1. RbAgF2 (R-3m), (10-10) surface, 5.9 Å film: PET-OMat-S (machine-learned potential) E$_{surf}$ 0.22 J/m²
2. FeSi2 (P4/mmm), (101) surface, 4.8 Å film: PBEsol E$_{surf}$ 1.58 J/m²
3. (0001)-oriented Li$_{2}$ZnSi surface (P6$_{3}$/mmc, no. 194), 12.2 Å film: PET-MAD-S 1.6 (machine-learned potential) E$_{surf}$ 0.42 J/m²
4. (100)-oriented ordered Mg$_{0.5}$Cd$_{0.25}$Zn$_{0.25}$O surface (I-42m, no. 121), 11.8 Å film: MACE-MPA-0 (machine-learned potential) E$_{surf}$ 2.06 J/m²
5. (110)-oriented FeAl surface (Imma, no. 74), 9.6 Å film: HSE06 (remark: doubtful: it includes the strain energy of another functional's geometry) E$_{surf}$ 1.61 J/m²
6. Ta2MoMn (P4/mmm), (110) surface, 4.4 Å film: MACE-MPA-0 (machine-learned potential) E$_{surf}$ 2.44 J/m²
7. (001)-oriented ordered Ba$_{0.5}$Sr$_{0.5}$ surface (I4$_{1}$/amd, no. 141), 9.6 Å film: PBEsol E$_{surf}$ 0.39 J/m²
8. PbSnSTe (Cm), (010) surface, 10.7 Å film: r2SCAN+rVV10 E$_{surf}$ 0.45 J/m²
9. HfGe2BiO8 (I-4m2), (100) surface, 6.8 Å film: HSE06 (remark: doubtful: it includes the strain energy of another functional's geometry) E$_{surf}$ 0.71 J/m²
10. Hf2WGa2 (P4/mbm), (100) surface, 10.3 Å film: LDA (remark: doubtful: it includes the strain energy of another functional's geometry) E$_{surf}$ 2.85 J/m²
11. (110)-oriented VMo$_{2}$ surface (Cmcm, no. 63), 12.0 Å film: PET-MAD-S 1.6 (machine-learned potential) E$_{surf}$ 3.46 J/m²
12. UNi2 (P63/mmc), (10-10) surface, 4.2 Å film: SevenNet-0 (machine-learned potential) E$_{surf}$ 1.72 J/m²
13. (100)-oriented CsNaZnS$_{2}$ surface (C2/c, no. 15), 10.0 Å film: LDA (remark: doubtful: it includes the strain energy of another functional's geometry) E$_{surf}$ 0.53 J/m²
14. (11-20)-oriented PbVAsO$_{6}$ surface (P312, no. 149), 7.5 Å film: r2SCAN+rVV10 E$_{surf}$ 0.68 J/m²
15. (11-20)-oriented Ga$_{3}$B$_{2}$NP$_{4}$ surface (R3m, no. 160), 5.2 Å film: r2SCAN E$_{surf}$ 0.97 J/m²
16. (110)-oriented Co$_{2}$Ni$_{3}$As$_{2}$ surface (Ibam, no. 72), 10.0 Å film: HSE06 (remark: doubtful: it includes the strain energy of another functional's geometry) E$_{surf}$ 1.55 J/m²